{"compound": "w-aluminum nitride", "system": "substitutional W on the Al site", "method": "DFT-r2SCAN", "remark": "this charge state isn't settled", "Bader charge of the W atom (defect charge 0) [e]": 1.54}